When Ba3 Y1 [P4/mmm] is calculated with HSE06, the calculated band gap is 0.00 eV. When Ba1 Cr1 F6 [R-3m] (biaxial ε_∥ = +0.5%, (0001) plane) is calculated with PBEsol, the calculated band gap is 0.00 eV. We ran HSE06 on Pb2SnS2Te [P-3m1] (+2.4% uniaxial strain along [0001], other dimensions held) and found that its calculated band gap is 0.53 eV. When ScAl4Sb2P3 [P1] is calculated with GW (G₀W₀@r²SCAN), the calculated band gap is 2.01 eV. We ran r²SCAN0 on Mg2 S3 Te1 Zn2 [P3m1] (at a pressure of 4 GPa) and found that its calculated band gap is 2.13 eV. We ran HSE06 on Na2BaPtO4 [I-4m2] (remark: doubtful) and found that its calculated band gap is 0.42 eV. We ran r²SCAN on As1 Na2 S4 Sc1 [P2/m] and found that its calculated band gap is 1.80 eV. We ran HISS on Ga2 Li2 S3 Se1 [C2] and found that its calculated band gap is 4.53 eV. We ran SG4 on Ca3 Hf2 Sb6 Zr1 [Cm] and found that its calculated band gap is 0.00 eV. We ran HSEsol on As3 Cu1 Ge2 [Cm] and found that its calculated band gap is 0.00 eV. We ran HSE06 on YPd2As2 [P-3m1] (on the lattice of YCu2As2) and found that its calculated band gap is 0.00 eV. When La3EuPo4 [Pm-3m] is calculated with r²SCAN, the calculated band gap is 0.00 eV. We ran HSE06 on Mo2 Si4 Ti1 V1 [Pmm2] and found that its calculated band gap is 0.00 eV. When ordered Mg0.5Hg0.5Te [P-4m2] is calculated with revPBE0, the calculated band gap is 2.06 eV. When dititanium carbide (Ti2C) [Pnnm] (at the lattice parameters of Sc2C) is calculated with MS-B86bl, the calculated band gap is 0.00 eV. We ran SOGGA on Ba1 Ge6 Pt2 Sr1 [Amm2] (-1.5% strain along the [001] axis, no transverse cell relaxation) and found that its calculated band gap is 0.00 eV. When magnesium hafnate (MgHfO3) [R3c] is calculated with WC, the calculated band gap is 5.10 eV. When Cu1 Ga1 Mg1 Pd1 [F-43m] (at the lattice parameters of MgPdCuSi) is calculated with HSEsol, the calculated band gap is 0.00 eV. When Ag2 Ge1 Hg1 S4 [I-42m] (biaxial ε_∥ = -1%, (001) plane) is calculated with r²SCAN, the calculated band gap is 0.60 eV. When Ir5 P1 Ti1 [P4/mmm] is calculated with LDA, the calculated band gap is 0.00 eV. When Cu1 Ge2 La2 Pd1 [P-6m2] is calculated with HSE06, the calculated band gap is 0.00 eV. We ran PBEsol+DMFT on Mo1 Pd1 Zr2 [P4/mmm] and found that its calculated band gap is 0.00 eV. When Au1 Ba1 Ga2 In1 [Imm2] is calculated with HSE06, the calculated band gap is 0.00 eV. When Ba2Y2O5 [C2/m] is calculated with HSE06, the calculated band gap is 4.38 eV. We ran HSEsol on Hf1 I6 V1 [C2/m] (biaxial ε_∥ = +1.5%, (0001) plane) and found that its calculated band gap is 2.36 eV. When Nb1 Pt1 Ru2 [P4/mmm] (strained +1.12% in shear between [100] and [001]) is calculated with HSE06, the calculated band gap is 0.00 eV. When LiLuPtSn [F-43m] is calculated with HSE06, the calculated band gap is 0.99 eV. We ran HISS on Pb2Zn2S3Te [Pm] (on the lattice of Pb2Cd2S3Te) and found that its calculated band gap is 2.17 eV. When HfZr4Se10 [P-3m1] (+1% uniaxial strain along [11-20]) is calculated with PBE0-1/3, the calculated band gap is 2.07 eV. We ran RS-DDH on Cs3 F4 Tl1 [R3m] (biaxial ε_∥ = -2%, (0001) plane) and found that its calculated band gap is 6.88 eV. We ran revTPSS on In3 Ru1 [P42/mnm] (biaxial ε_∥ = +1%, (110) plane) and found that its calculated band gap is 0.16 eV. We ran HSE06 on RbNaZn2P2 [P-3m1] and found that its calculated band gap is 1.61 eV.